Calculated properties

1. ZrScCu₂Si₂ (#11): SG4 DOS within ~0.4 eV of EF 0.470 states/eV per atom